Calculated properties

With DFT-r2SCAN, we obtain for MgInAlSe$_{4}$ (space group I$\bar{4}$, tetragonal) (+0.5% equibiaxial strain in (110)) a static dielectric constant κ of 8.2.
With DFT-PBEsol, we obtain for Cs$_{2}$Cd$_{2}$SSe$_{2}$ (space group C2/m, monoclinic) a static dielectric constant κ of 11.8.
With DFT-r2SCAN, we obtain for Cs$_{3}$Rb$_{2}$CuSb$_{2}$ (space group R$\bar{3}$m, rhombohedral) (sheared by +3% between the [0001] and [11$\bar{2}$0] axes) a static dielectric constant κ of 12.7.
Calculations on SrO3 (space group Aea2) (at 10 GPa) with DFT-PBEsol yield a static dielectric constant κ of 8.9.
Calculations on BaHSBr (space group P6$_{3}$mc, hexagonal) with r²SCAN+D3(BJ)-ATM yield a static dielectric constant κ of 6.7.
With DFT-r2SCAN, we obtain for KInC$_{2}$O$_{6}$ (space group R$\bar{3}$, rhombohedral) (under biaxial strain of +1.6% in the (0001) plane, other dimensions fixed) a static dielectric constant κ of 7.0.
With DFT-r2SCAN, we obtain for ZnWO4 (space group P2/c) (+2.4% uniaxial strain along [001], other dimensions held) a static dielectric constant κ of 20.0. In experiments on unstrained ZnWO4 (P2/c), the static permittivity is 16.6.
Calculations on GaAl$_{2}$P$_{3}$ (space group Imm2, orthorhombic) (-2% [100] uniaxial strain) with DFT-PBEsol yield a static dielectric constant κ of 11.2.
With DFT-r2SCAN, we obtain for Na$_{3}$WO$_{3}$F$_{3}$ (space group R3, rhombohedral) (-1.2% [0001] uniaxial strain) a static dielectric constant κ of 6.0.
With DFT-r2SCAN, we obtain for ordered K$_{1.5}$Rb$_{0.5}$Se$_{0.5}$Te$_{0.5}$ (space group R3m, rhombohedral) a static dielectric constant κ of 5.7.
With DFT-r2SCAN, we obtain for Y$_{3}$AlN$_{4}$ (space group R3m, rhombohedral) a static dielectric constant κ of 13.1.
With DFT (LDA), we obtain for SrO$_{2}$ (space group Pa$\bar{3}$, cubic) a static dielectric constant κ of 14.1.
Calculations on TiGeO4 (space group I-4m2) (-2.4% biaxial strain in the (110) plane) with DFT-r2SCAN yield a static dielectric constant κ of 16.4.
With DFT-r2SCAN, we obtain for ordered In$_{0.2}$Ga$_{0.2}$Al$_{0.6}$P (space group R3m, rhombohedral) a static dielectric constant κ of 10.4.
With DFT-r2SCAN, we obtain for CdHgZn2S4 (space group Cm) a static dielectric constant κ of 11.3.
With r²SCAN+D3(BJ), we obtain for Cu$_{2}$CaCl$_{4}$ (space group P$\bar{4}$2m, tetragonal) a static dielectric constant κ of 6.8.
With DFT-r2SCAN, we obtain for cubic CdO$_{2}$ (space group Pa$\bar{3}$, cubic) (-1.2% equibiaxial strain in (110)) a static dielectric constant κ of 9.1.
Calculations on AgGaGeSe$_{4}$ (space group I$\bar{4}$, tetragonal) (in the unit cell of AgGaSiSe$_{4}$) with DFT-PBEsol (remark: doubtful) yield a static dielectric constant κ of 12.6.
With DFT-r2SCAN, we obtain for SiO2 (space group C2/m) a static dielectric constant κ of 9.1. In experiments on SiO2 (amorphous, fused quartz), the static permittivity is 3.78 (at 1 kHz).
With r²SCAN+D3(BJ)-ATM, we obtain for rhombohedral KNbO$_{3}$ (sheared by +1.5% between the [11$\bar{2}$0] and [1$\bar{1}$00] axes) a static dielectric constant κ of 38.5. Measurements on unstrained KNbO3 (Amm2) find a static permittivity of 700 (293 K, approximate value).
Calculations on CuHg$_{2}$ScSe$_{4}$ (space group I$\bar{4}$, tetragonal) with DFT-PBEsol (remark: doubtful) yield a static dielectric constant κ of 18.4.
With DFT-PBEsol, we obtain for scheelite-type HfGeO$_{4}$ (-1.2% equibiaxial strain in (001)) a static dielectric constant κ of 17.6.
With DFT-r2SCAN, we obtain for zinc-blende SiC (sheared by +2.25% between the [110] and [001] axes) a static dielectric constant κ of 9.8. Experimentally, unstrained SiC (3C, F-43m) has a static permittivity of 10.
With DFT-PBEsol, we obtain for Be4ZnCd3Se8 (space group P1) a static dielectric constant κ of 9.7.